r²SCAN gives WMo6Cr (P4/mmm) a net magnetic moment of 0.0 μB/atom.

r²SCAN gives TaMoPt2 (I4/mmm) a net magnetic moment of 0.1 μB/atom.